Relaxed structures from a DFT study of these cases:
- F on N's site with added H near the interface of Si3N4 on the polar faces of GaN
- F on N's site near the interface of Si3N4 on the polar faces of GaN

They can include metastable forms and reference structures, such as a clean host or a free molecule. Learned potentials proposed many of the starting structures, and made any amorphous part.

A periodic cell (FGa75H22N145Si50, charge +2, net moment 1 μB), relaxed in r2SCAN:
293
Lattice="11.4786 0 0 -0.4415 11.4701 0 -0.2932 -0.2245 23.9293" pbc="T T T"
H 7.266 10.298 0.02
N 10.17 1.223 0.443
N 0.042 6.627 0.532
N 9.184 4.398 0.675
N 6.997 1.961 0.791
N 3.849 2.713 0.834
N 0.766 3.57 0.827
N 6.14 4.98 0.752
N 3.079 5.768 0.832
N 2.186 8.862 0.79
N 10.543 9.635 0.758
N 4.31 11.09 0.779
N 8.307 7.354 0.916
N 5.274 8.079 0.882
N 1.689 0.455 1.012
N 7.43 10.4 1.01
Ga 8.734 2.502 1.242
Ga 1.807 7.02 1.317
Ga 10.134 7.828 1.322
Ga 9.236 10.97 1.317
Ga 6.55 0.269 1.442
Ga 0.33 1.754 1.384
Ga 5.711 3.182 1.399
Ga 2.592 4.091 1.449
Ga 10.946 4.878 1.389
Ga 7.85 5.558 1.444
Ga 4.768 6.259 1.396
Ga 0.832 10.099 1.379
Ga 3.477 0.929 1.481
Ga 3.935 9.332 1.484
Ga 7.005 8.612 1.553
N 0.369 1.725 3.332
N 8.808 2.495 3.263
N 10.976 4.803 3.302
N 1.731 7.097 3.298
N 10.124 7.838 3.294
N 0.824 10.129 3.333
N 9.234 10.928 3.301
N 6.545 0.192 3.397
N 3.478 0.942 3.407
N 5.665 3.256 3.36
N 2.582 4 3.389
N 7.887 5.544 3.367
N 4.834 6.315 3.368
N 3.92 9.363 3.402
N 7.014 8.611 3.46
Ga -0.005 6.568 3.922
Ga 1.692 0.445 4.011
Ga 10.091 1.229 3.997
Ga 7.022 1.992 3.956
Ga 3.915 2.744 4.025
Ga 0.821 3.508 3.985
Ga 9.221 4.263 3.966
Ga 6.115 5.027 4.011
Ga 3.047 5.805 3.961
Ga 8.357 7.326 3.99
Ga 2.141 8.855 4.005
Ga 10.533 9.635 3.968
Ga 7.465 10.423 4.011
Ga 5.24 8.077 4.051
Ga 4.364 11.147 4.058
N 0.018 6.504 5.835
N 7.016 1.984 5.925
N 0.832 3.479 5.934
N 9.228 4.274 5.921
N 3.052 5.793 5.926
N 1.691 0.434 5.967
N 10.105 1.212 5.955
N 3.913 2.734 5.968
N 6.131 5.031 5.955
N 8.359 7.34 5.952
N 5.236 8.097 5.985
N 2.129 8.874 5.955
N 10.534 9.601 5.96
N 7.469 10.414 5.966
N 4.352 11.157 5.994
Ga 10.173 7.765 6.418
Ga 6.568 0.211 6.605
Ga 3.457 0.961 6.619
Ga 0.388 1.719 6.63
Ga 8.768 2.493 6.579
Ga 5.684 3.242 6.585
Ga 2.592 4.017 6.589
Ga 11.004 4.754 6.555
Ga 7.896 5.548 6.553
Ga 4.802 6.299 6.593
Ga 1.744 7.069 6.552
Ga 7.011 8.631 6.574
Ga 3.896 9.371 6.606
Ga 0.807 10.133 6.64
Ga 9.226 10.904 6.631
H 10.509 7.196 7.947
N 8.735 2.552 8.527
N 5.666 3.248 8.533
N 2.585 4.023 8.547
N 11.01 4.722 8.515
N 7.886 5.6 8.496
N 4.799 6.302 8.541
N 1.748 7.092 8.502
N 6.935 8.673 8.518
N 3.849 9.379 8.543
N 6.542 0.21 8.563
N 3.454 0.978 8.569
N 0.395 1.721 8.6
N 0.785 10.153 8.616
N 9.192 11.019 8.584
Ga 9.206 4.33 9.138
Ga 0.048 6.478 9.092
Ga 5.171 8.112 9.147
F 9.657 8.46 9.14
Ga 10.061 1.328 9.206
Ga 6.985 1.994 9.195
Ga 3.904 2.761 9.22
Ga 6.113 5.012 9.168
Ga 3.036 5.796 9.197
Ga 8.06 7.339 9.241
Ga 2.109 8.866 9.243
Ga 7.441 10.434 9.216
Ga 4.317 11.151 9.185
Ga 1.74 0.472 9.297
Ga 0.859 3.49 9.252
Ga 10.576 10.068 9.502
N -0.101 6.674 10.984
N 10.05 1.275 11.145
N 9.178 4.366 11.054
N 6.12 4.993 11.112
N 2.984 5.82 11.136
N 8.281 7.369 11.098
N 5.222 8.065 11.079
N 4.267 11.106 11.116
N 6.983 1.978 11.157
N 3.885 2.771 11.168
N 0.817 3.551 11.239
N 2.123 8.856 11.188
N 7.428 10.414 11.178
N 1.712 0.447 11.267
N 10.549 9.827 11.433
Ga 10.94 4.892 11.648
Ga 6.461 0.176 11.727
Ga 8.757 2.591 11.712
Ga 4.776 6.267 11.716
Ga 10.058 7.938 11.714
Ga 6.959 8.623 11.748
Ga 5.651 3.224 11.79
Ga 7.836 5.614 11.769
Ga 1.65 7.072 11.804
Ga 3.914 9.3 11.77
Ga 3.483 0.983 11.876
Ga 0.343 1.733 11.864
Ga 2.595 4.068 11.933
Ga 9.09 11.062 11.964
Ga 0.943 10.137 12.08
H 3.726 1.121 13.449
H 0.206 1.512 13.396
N 6.099 0.01 13.556
N 8.934 2.96 13.561
N 10.786 5.21 13.573
N 5.005 6.106 13.604
N 9.982 7.819 13.61
N 6.969 8.291 13.616
N 8.063 5.775 13.666
N 1.386 7.136 13.721
N 4.051 8.684 13.749
N 2.951 4.277 13.798
N 5.576 3.136 13.868
N 9.022 0.001 13.954
H -0.019 4.544 13.989
N 1.573 9.82 13.975
H 6.548 3.385 14.089
Si 9.145 4.578 14.099
H 4.25 9.617 14.144
Si 8.391 7.425 14.158
Si 5.484 7.61 14.21
Si -0.23 6.844 14.261
H 0.443 2.659 14.449
Si 4.554 4.65 14.363
Si 2.378 8.33 14.487
H 9.321 10.975 14.51
Si 5.597 1.335 14.595
Si 6.95 11.177 14.634
Si 8.826 1.729 14.732
N 0.546 3.406 15.14
N 7.251 1.376 15.298
Si 2.172 3.901 15.266
Si 0.89 10.598 15.266
N 1.512 0.805 15.511
N 10.662 10.64 15.68
N 3.365 2.732 15.847
N 9.212 4.328 15.76
N 4.65 0.452 15.908
N 10.096 1.837 15.916
N 5.688 7.639 15.916
N 8.468 7.862 15.858
N 6.58 10.167 15.932
N -0.391 6.788 16.009
N 4.709 4.825 16.093
Si 10.621 3.458 16.177
N 2.797 8.033 16.17
Si -0.109 0.8 16.288
Si 3.015 1.172 16.282
H 9.045 5.11 16.379
N 1.953 5.251 16.393
Si 7.033 8.581 16.446
Si 9.802 7.579 16.899
Si 4.368 7.917 16.909
N 1.281 10.021 16.901
Si 5.262 10.854 16.925
Si 4.536 3.332 16.985
H 6.423 2.055 17.075
Si 0.502 5.748 17.148
Si 3.443 5.383 17.206
Si -0.373 10.188 17.301
N 4.24 9.568 17.535
N 11.084 4.199 17.619
Si 2.504 9.16 17.604
N 5.69 2.349 17.727
H 6.806 6.035 17.84
N 2.587 1.34 17.932
N 10.299 8.905 17.945
N -0.149 0.306 18.007
N 9.397 6.422 18.086
N 4.056 6.687 18.107
N 6.852 0.106 18.177
N 3.49 3.989 18.202
N 7.084 8.754 18.157
H 2.034 0.599 18.335
N 0.605 6.739 18.586
H 8.742 2.131 18.655
Si 7.926 5.979 18.793
Si 2.67 2.716 18.939
Si 7.37 10.346 18.883
N 9.64 2.194 19.129
Si 10.063 3.874 19.052
Si 5.916 1.258 19.154
N 8.356 4.413 19.334
N 2.109 8.835 19.339
Si 10.353 0.669 19.414
Si 10.567 6.498 19.368
N 8.976 10.656 19.511
Si 10.109 9.281 19.648
Si 6.502 8.108 19.719
Si 4.275 6.262 19.826
Si 1.607 7.253 19.936
N 4.979 -0.084 19.961
N 1.303 3.008 19.987
N 3.806 2.284 20.13
N 10.932 4.965 20.079
N 5.428 4.888 20.171
N 2.563 5.842 20.273
N 7.5 6.847 20.251
N 9.903 7.754 20.32
N 4.894 7.908 20.278
N 6.64 9.737 20.323
N 6.399 2.458 20.373
Si 7.114 4.023 20.428
N 2.141 0.297 20.512
Si 1.13 4.643 20.607
N -0.029 9.869 20.608
Si 1.717 10.042 20.584
Si 4.896 3.353 20.75
Si 3.773 0.722 20.793
Si 4.784 9.714 20.804
Si 1.124 1.571 21.049
N 10.984 0.916 21.136
H -0.389 10.688 21.113
Si 8.696 7.358 21.468
H 0.162 8.213 21.521
N 0.71 7.352 21.564
N 3.137 9.857 21.688
Si 7.266 10.076 21.916
N 8.362 0.272 22.155
N 7.361 4.291 22.169
N 0.784 4.806 22.322
N 8.217 8.734 22.331
N 4.514 3.626 22.412
N 9.55 6.011 22.363
N 5.537 10.126 22.414
H 7.556 0.816 22.486
N 4.068 0.919 22.479
Si 9.797 1.249 22.475
N 10.116 3.019 22.519
N 1.653 2.233 22.573
H 5.487 6.119 22.559
Si -0.159 6.219 22.631
Si 8.964 4.388 22.824
Si 5.786 4.721 22.926
Si 4.062 10.81 22.949
Si 3.44 2.395 23.038
Si 0.369 3.334 23.03
H 1.961 8.639 23.696
H 10.153 9.385 23.667
H 7.954 7.292 23.835
H 5.025 7.916 23.791

A periodic cell (FGa75H22N145Si50, charge +3), relaxed in r2SCAN:
293
Lattice="11.4786 0 0 -0.4415 11.4701 0 -0.2932 -0.2245 23.9293" pbc="T T T"
H 7.216 10.315 0.022
N 10.156 1.234 0.443
N 0.029 6.627 0.551
N 9.182 4.401 0.686
N 6.99 1.97 0.807
N 3.837 2.714 0.838
N 0.759 3.562 0.837
N 6.127 4.983 0.759
N 2.163 8.858 0.82
N 10.531 9.633 0.785
N 4.3 11.094 0.781
N 1.681 0.436 0.851
N 3.054 5.774 0.877
N 8.3 7.355 0.936
N 5.258 8.081 0.887
N 7.409 10.409 1.01
Ga 8.737 2.498 1.23
Ga 0.395 1.681 1.346
Ga 1.783 7.032 1.341
Ga 10.132 7.835 1.332
Ga 9.223 10.979 1.288
Ga 6.519 0.278 1.435
Ga 3.372 0.904 1.441
Ga 5.684 3.175 1.391
Ga 10.948 4.869 1.401
Ga 7.839 5.554 1.44
Ga 4.752 6.262 1.392
Ga 0.838 10.183 1.359
Ga 2.577 4.079 1.451
Ga 6.989 8.621 1.538
Ga 3.911 9.342 1.475
N 0.347 1.739 3.339
N 8.79 2.503 3.27
N 10.961 4.823 3.334
N 1.695 7.093 3.346
N 10.097 7.845 3.332
N 9.211 10.944 3.289
N 6.525 0.199 3.399
N 3.468 0.948 3.403
N 5.645 3.26 3.365
N 2.562 4.001 3.405
N 7.865 5.542 3.376
N 4.811 6.318 3.378
N 3.898 9.367 3.404
N 0.81 10.125 3.353
N 6.988 8.62 3.458
Ga 7.005 1.998 3.933
Ga 10.526 9.67 3.92
Ga 1.678 0.453 3.961
Ga 10.084 1.241 3.976
Ga 3.893 2.733 4.007
Ga 0.799 3.503 3.978
Ga 9.204 4.261 3.957
Ga 6.088 5.024 3.995
Ga 3.024 5.803 3.951
Ga -0.037 6.581 3.961
Ga 8.316 7.327 3.958
Ga 5.21 8.085 4.03
Ga 2.116 8.867 3.998
Ga 7.449 10.438 3.977
Ga 4.338 11.16 4.036
N 7 1.99 5.925
N 9.206 4.274 5.931
N 3.014 5.805 5.939
N 10.522 9.652 5.938
N 7.454 10.426 5.95
N 1.678 0.452 5.959
N 10.085 1.221 5.964
N 3.89 2.744 5.971
N 0.799 3.509 5.953
N 6.102 5.03 5.955
N -0.06 6.563 5.958
N 8.312 7.34 5.958
N 5.21 8.098 5.98
N 2.117 8.88 5.966
N 4.34 11.16 5.993
Ga 10.095 7.859 6.284
Ga 7.864 5.529 6.52
Ga 6.971 8.654 6.518
Ga 6.551 0.217 6.579
Ga 3.442 0.965 6.592
Ga 0.375 1.729 6.603
Ga 8.749 2.49 6.565
Ga 5.659 3.236 6.565
Ga 2.569 4.022 6.576
Ga 10.966 4.767 6.567
Ga 4.774 6.3 6.568
Ga 1.723 7.091 6.558
Ga 3.883 9.38 6.589
Ga 0.807 10.154 6.599
Ga 9.206 10.916 6.593
N 8.739 2.518 8.538
N 5.655 3.233 8.532
N 10.965 4.781 8.546
N 7.864 5.567 8.49
N 4.789 6.295 8.535
N 1.721 7.106 8.518
F 10.088 7.812 8.47
N 6.97 8.674 8.482
N 3.876 9.366 8.54
N 6.551 0.198 8.557
N 3.456 0.969 8.559
N 0.381 1.723 8.596
N 2.562 4.025 8.551
N 0.812 10.148 8.597
N 9.213 10.91 8.582
Ga 8.131 7.337 9.043
Ga 9.177 4.303 9.142
Ga 6.092 4.996 9.135
Ga 5.194 8.094 9.123
Ga 10.066 1.28 9.191
Ga 6.975 1.98 9.186
Ga 3.886 2.752 9.2
Ga 0.837 3.491 9.247
Ga 3.031 5.79 9.187
Ga 0.103 6.447 9.188
Ga 2.139 8.872 9.239
Ga 7.435 10.425 9.206
Ga 4.322 11.147 9.17
Ga 1.745 0.482 9.278
Ga 10.632 10.036 9.462
N 8.5 7.537 10.897
N -0.072 6.663 11.047
N 10.056 1.252 11.132
N 9.145 4.379 11.078
N 6.054 4.94 11.096
N 2.983 5.804 11.133
H 8.771 6.563 11.055
N 5.267 8.032 11.057
N 4.283 11.09 11.107
N 6.986 1.957 11.159
N 3.852 2.748 11.155
N 0.797 3.546 11.24
N 2.157 8.843 11.187
N 7.448 10.378 11.17
N 1.721 0.446 11.25
N 10.601 9.851 11.383
Ga 6.473 0.146 11.731
Ga 8.768 2.542 11.716
Ga 10.939 4.877 11.694
Ga 4.755 6.26 11.718
Ga 6.989 8.589 11.719
Ga 5.597 3.139 11.796
Ga 1.695 7.066 11.837
Ga 10.223 8.024 11.772
Ga 3.954 9.284 11.763
Ga 3.486 0.959 11.872
Ga 0.351 1.718 11.863
Ga 2.585 4.053 11.94
Ga 7.654 5.263 11.96
Ga 9.097 11.052 11.962
Ga 1.017 10.154 12.08
H 3.71 1.091 13.438
H 0.205 1.492 13.39
N 6.118 -0.003 13.557
N 8.957 2.961 13.556
N 10.821 5.204 13.604
N 5.049 6.079 13.588
N 10.015 7.813 13.618
N 7.005 8.239 13.564
N 8.117 5.763 13.676
N 1.412 7.14 13.736
N 4.084 8.67 13.732
N 2.953 4.284 13.795
N 9.048 -0.01 13.945
N 5.575 3.113 13.859
H 0.018 4.534 14.03
N 1.6 9.824 13.967
H 6.548 3.353 14.084
Si 9.209 4.562 14.136
H 4.295 9.601 14.13
Si 8.423 7.435 14.167
Si 5.509 7.59 14.205
Si -0.192 6.84 14.294
Si 4.557 4.637 14.367
H 0.467 2.638 14.477
Si 2.409 8.336 14.498
H 9.351 10.972 14.512
Si 5.612 1.317 14.612
Si 6.974 11.176 14.637
Si 8.851 1.724 14.738
N 0.56 3.402 15.148
N 7.275 1.375 15.285
Si 2.186 3.902 15.279
Si 0.911 10.597 15.267
N 1.53 0.804 15.501
N 10.683 10.631 15.674
N 3.385 2.732 15.836
N 9.227 4.311 15.785
N 4.667 0.448 15.906
N 10.12 1.829 15.909
N 5.713 7.642 15.902
N 8.487 7.862 15.853
N 6.603 10.162 15.924
N -0.377 6.786 16.021
N 4.721 4.828 16.083
Si 10.646 3.444 16.208
N 2.825 8.034 16.164
Si -0.088 0.789 16.296
Si 3.028 1.174 16.284
H 9.059 5.089 16.413
N 1.964 5.258 16.39
Si 7.053 8.582 16.459
Si 9.817 7.58 16.917
Si 4.393 7.917 16.909
N 1.302 10.012 16.892
Si 5.284 10.855 16.937
Si 4.55 3.335 16.989
H 6.452 2.072 17.088
Si 3.456 5.39 17.208
Si 0.518 5.746 17.172
Si -0.352 10.183 17.306
N 4.261 9.565 17.528
N -0.374 4.202 17.632
Si 2.524 9.16 17.618
N 5.704 2.354 17.724
H 6.825 6.031 17.84
N 2.594 1.351 17.923
N 10.31 8.907 17.947
N -0.132 0.303 18.005
N 9.408 6.419 18.088
N 4.078 6.691 18.102
N 6.86 0.111 18.174
N 3.499 3.995 18.192
N 7.097 8.758 18.16
H 2.066 0.604 18.348
N 0.616 6.747 18.593
H 8.726 2.14 18.723
Si 7.936 5.978 18.805
Si 2.679 2.725 18.941
Si 7.381 10.354 18.892
N 9.663 2.197 19.114
Si 10.076 3.877 19.073
Si 5.913 1.265 19.163
N 8.37 4.415 19.345
N 2.118 8.845 19.34
Si 10.372 0.675 19.424
Si 10.577 6.504 19.382
N 8.989 10.664 19.505
Si 6.511 8.114 19.731
Si 10.117 9.289 19.657
Si 4.289 6.267 19.835
N 4.984 -0.084 19.954
N 1.313 3.022 19.973
Si 1.617 7.263 19.952
N 3.838 2.283 20.104
N 10.944 4.974 20.087
N 5.438 4.89 20.168
N 2.576 5.853 20.274
N 7.507 6.849 20.253
N 9.904 7.762 20.322
N 4.902 7.914 20.277
N 6.65 9.743 20.325
N 6.415 2.461 20.376
Si 7.125 4.027 20.441
N 2.149 0.314 20.505
Si 1.143 4.648 20.622
N -0.02 9.881 20.604
Si 1.725 10.059 20.59
Si 3.783 0.728 20.795
Si 4.907 3.356 20.757
Si 4.787 9.723 20.811
N 10.996 0.928 21.137
Si 1.137 1.589 21.057
H -0.38 10.693 21.123
Si 8.7 7.365 21.478
H 0.173 8.23 21.527
N 0.712 7.363 21.568
N 3.142 9.868 21.684
Si 7.268 10.086 21.924
N 8.368 0.279 22.143
N 7.365 4.298 22.179
N 0.785 4.826 22.332
N 8.213 8.737 22.336
N 4.516 3.633 22.412
N 9.552 6.021 22.37
N 5.537 10.138 22.414
H 7.56 0.829 22.456
N 4.082 0.935 22.473
Si 9.805 1.256 22.487
N 1.677 2.291 22.543
N 10.123 3.03 22.52
H 5.493 6.124 22.563
Si -0.159 6.231 22.644
Si 8.971 4.391 22.832
Si 5.785 4.724 22.932
Si 3.429 2.401 23.041
Si 0.383 3.346 23.039
Si 4.055 10.823 22.956
H 1.931 8.632 23.726
H 10.159 9.383 23.692
H 5.003 7.914 23.796
H 7.958 7.291 23.852

A periodic cell (FGa75H22N145Si50, charge +3), relaxed in r2SCAN:
293
Lattice="11.4786 0 0 -0.4415 11.4701 0 -0.2932 -0.2245 23.9293" pbc="T T T"
H 7.213 10.305 0.022
N 10.154 1.229 0.441
N 0.026 6.623 0.553
N 9.179 4.398 0.686
N 1.68 0.428 0.848
N 6.986 1.963 0.806
N 3.833 2.71 0.84
N 0.757 3.559 0.837
N 6.122 4.978 0.761
N 2.161 8.851 0.822
N 10.53 9.627 0.785
N 4.296 11.091 0.785
N 3.051 5.769 0.878
N 8.297 7.35 0.935
N 5.254 8.076 0.887
N 7.406 10.402 1.009
Ga 8.734 2.491 1.227
Ga 0.394 1.673 1.341
Ga 1.78 7.025 1.343
Ga 10.128 7.83 1.332
Ga 9.22 10.971 1.287
Ga 6.517 0.27 1.436
Ga 3.369 0.898 1.442
Ga 5.682 3.169 1.391
Ga 10.944 4.864 1.402
Ga 7.835 5.549 1.438
Ga 4.75 6.258 1.395
Ga 0.837 10.176 1.359
Ga 2.576 4.074 1.451
Ga 6.985 8.615 1.537
Ga 3.909 9.336 1.477
N 0.347 1.723 3.334
N 8.789 2.488 3.264
N 10.961 4.811 3.336
N 10.095 7.833 3.332
N 9.208 10.93 3.289
N 6.523 0.185 3.4
N 3.466 0.936 3.405
N 5.644 3.248 3.364
N 2.565 3.99 3.404
N 7.862 5.53 3.37
N 4.81 6.309 3.38
N 1.693 7.081 3.351
N 3.897 9.355 3.407
N 0.809 10.111 3.354
N 6.984 8.608 3.455
Ga 7.003 1.984 3.931
Ga 9.198 4.247 3.946
Ga 10.524 9.658 3.921
Ga 1.677 0.439 3.963
Ga 10.083 1.227 3.971
Ga 3.894 2.72 4.007
Ga 0.803 3.485 3.969
Ga 6.086 5.012 3.995
Ga 3.025 5.79 3.951
Ga -0.041 6.57 3.96
Ga 8.31 7.314 3.955
Ga 5.211 8.075 4.036
Ga 2.115 8.855 3.999
Ga 7.446 10.423 3.982
Ga 4.336 11.147 4.038
N 6.998 1.97 5.921
N 0.811 3.48 5.94
N 9.199 4.252 5.914
N 3.018 5.787 5.941
N 8.307 7.321 5.944
N 10.521 9.634 5.941
N 1.679 0.428 5.962
N 10.087 1.202 5.958
N 3.893 2.724 5.971
N 6.102 5.014 5.952
N -0.063 6.546 5.967
N 5.212 8.084 5.987
N 2.118 8.861 5.971
N 7.452 10.403 5.955
N 4.337 11.142 5.997
Ga 10.082 7.842 6.279
Ga 10.964 4.728 6.525
Ga 7.867 5.516 6.519
Ga 1.729 7.072 6.55
Ga 6.979 8.628 6.538
Ga 6.551 0.198 6.58
Ga 3.442 0.948 6.596
Ga 0.376 1.705 6.6
Ga 8.747 2.468 6.557
Ga 5.663 3.22 6.564
Ga 2.575 4.003 6.574
Ga 4.78 6.285 6.572
Ga 3.884 9.363 6.594
Ga 0.806 10.131 6.606
Ga 9.203 10.899 6.593
N 8.742 2.488 8.525
N 5.66 3.213 8.527
N 10.971 4.716 8.493
N 7.873 5.536 8.474
N 4.792 6.28 8.539
N 1.708 7.074 8.526
F 10.061 7.783 8.467
N 6.98 8.638 8.499
N 6.547 0.177 8.556
N 3.451 0.951 8.564
N 0.386 1.694 8.593
N 2.576 4.006 8.553
N 3.865 9.347 8.551
N 0.807 10.11 8.612
N 9.209 10.892 8.579
Ga 0.039 6.407 9.039
Ga 9.188 4.272 9.121
Ga 6.105 4.973 9.141
Ga 5.195 8.082 9.13
Ga 10.067 1.259 9.193
Ga 6.981 1.962 9.183
Ga 3.902 2.731 9.208
Ga 0.853 3.461 9.23
Ga 3.037 5.771 9.181
Ga 8.09 7.276 9.152
Ga 2.137 8.836 9.246
Ga 7.431 10.401 9.21
Ga 4.321 11.132 9.17
Ga 1.742 0.45 9.282
Ga 10.614 10.005 9.463
N -0.217 6.703 10.909
N 9.239 4.368 11.039
H 0.554 7.375 10.967
N 8.305 7.391 11.006
N 10.064 1.25 11.133
N 7.008 1.966 11.15
N 6.18 4.96 11.091
N 3.067 5.749 11.138
N 5.239 8.045 11.068
N 4.279 11.089 11.109
N 3.911 2.732 11.163
N 0.847 3.532 11.225
N 2.14 8.769 11.221
N 7.43 10.404 11.171
N 1.714 0.398 11.255
N 10.547 9.779 11.375
Ga 6.472 0.175 11.733
Ga 8.781 2.582 11.701
Ga 10.993 4.849 11.676
Ga 7.889 5.61 11.729
Ga 4.887 6.232 11.704
Ga 9.979 7.963 11.748
Ga 6.966 8.616 11.726
Ga 5.676 3.199 11.793
Ga 3.96 9.307 11.772
Ga 3.485 0.95 11.88
Ga 0.356 1.697 11.857
Ga 2.633 3.993 11.945
Ga 9.083 11.056 11.955
Ga 2.09 7.02 12.079
Ga 0.963 10.1 12.093
H 3.658 1.086 13.444
H 0.231 1.507 13.389
N 8.969 2.969 13.542
N 6.107 0.024 13.559
N 10.826 5.23 13.565
N 8.099 5.79 13.622
N 5.013 6.117 13.597
N 9.998 7.832 13.617
N 6.984 8.282 13.591
N 2.952 4.306 13.794
N 1.43 7.145 13.802
N 4.061 8.7 13.757
N 9.042 0.001 13.941
N 5.584 3.143 13.864
H 0.007 4.557 14.016
N 1.565 9.827 13.987
H 6.555 3.397 14.086
Si 9.167 4.588 14.084
H 4.278 9.64 14.135
Si 8.398 7.431 14.172
Si 5.498 7.62 14.219
Si -0.218 6.854 14.283
Si 4.562 4.658 14.37
H 0.462 2.667 14.462
H 9.341 10.982 14.51
Si 5.626 1.349 14.619
Si 2.4 8.384 14.563
Si 6.968 11.189 14.635
Si 8.855 1.741 14.724
N 0.553 3.435 15.129
N 7.281 1.392 15.285
Si 2.18 3.923 15.277
Si 0.89 10.625 15.28
N 1.518 0.829 15.508
N 9.226 4.351 15.741
N 10.667 10.658 15.687
N 3.379 2.752 15.835
N 4.666 0.472 15.907
N 10.114 1.857 15.906
N 5.695 7.663 15.917
N 8.473 7.871 15.858
N 6.595 10.183 15.929
N -0.385 6.806 16.012
N 4.716 4.846 16.088
Si 10.631 3.478 16.182
N 2.811 8.058 16.207
Si -0.101 0.817 16.308
Si 3.024 1.194 16.283
H 9.041 5.122 16.37
N 1.961 5.277 16.392
Si 7.044 8.601 16.46
Si 9.807 7.596 16.916
Si 4.388 7.941 16.938
N 1.291 10.039 16.903
Si 5.281 10.878 16.941
Si 4.545 3.352 16.99
H 6.452 2.093 17.096
Si 3.452 5.405 17.214
Si 0.51 5.763 17.166
Si -0.365 10.205 17.316
N 4.253 9.594 17.542
N 11.089 4.221 17.617
Si 2.515 9.193 17.639
N 5.699 2.372 17.728
H 6.818 6.047 17.838
N 2.594 1.364 17.924
N 10.302 8.922 17.949
N -0.14 0.325 18.014
N 9.402 6.434 18.088
N 4.075 6.702 18.114
N 6.857 0.129 18.18
N 3.494 4.008 18.194
N 7.088 8.774 18.162
H 2.063 0.617 18.346
N 0.609 6.761 18.591
H 8.722 2.152 18.713
Si 7.93 5.992 18.801
Si 2.676 2.736 18.943
Si 7.375 10.368 18.896
N 9.652 2.212 19.118
Si 10.068 3.89 19.063
Si 5.907 1.279 19.168
N 8.362 4.428 19.341
N 2.11 8.857 19.35
Si 10.362 0.69 19.431
Si 10.571 6.515 19.38
N 8.983 10.677 19.508
Si 6.506 8.126 19.733
Si 10.111 9.3 19.662
Si 4.284 6.277 19.845
N 4.98 -0.073 19.959
N 1.308 3.03 19.972
Si 1.609 7.272 19.954
N 3.834 2.292 20.107
N 10.939 4.982 20.081
N 5.431 4.901 20.175
N 2.569 5.862 20.277
N 7.502 6.86 20.253
N 9.899 7.771 20.324
N 4.897 7.925 20.283
N 6.644 9.755 20.328
N 6.411 2.473 20.379
Si 7.12 4.039 20.441
N 2.145 0.322 20.506
Si 1.135 4.656 20.621
N -0.028 9.89 20.613
Si 1.717 10.068 20.601
Si 3.779 0.737 20.798
Si 4.902 3.364 20.761
Si 4.782 9.733 20.815
N 10.991 0.937 21.138
Si 1.133 1.597 21.056
H -0.388 10.705 21.128
Si 8.694 7.373 21.479
H 0.165 8.235 21.531
N 0.705 7.37 21.57
N 3.136 9.875 21.69
Si 7.263 10.094 21.927
N 8.363 0.287 22.142
N 7.361 4.306 22.179
N 0.778 4.829 22.331
N 8.208 8.745 22.337
N 4.51 3.638 22.416
N 9.547 6.026 22.371
N 5.532 10.145 22.417
H 7.554 0.839 22.453
N 4.078 0.94 22.476
Si 9.8 1.26 22.488
N 1.673 2.296 22.543
N 10.119 3.034 22.521
H 5.488 6.129 22.571
Si -0.165 6.235 22.645
Si 8.968 4.395 22.833
Si 5.781 4.727 22.935
Si 3.425 2.404 23.044
Si 0.378 3.349 23.039
Si 4.049 10.827 22.959
H 1.93 8.624 23.729
H 10.157 9.377 23.692
H 4.997 7.907 23.795
H 7.956 7.285 23.851
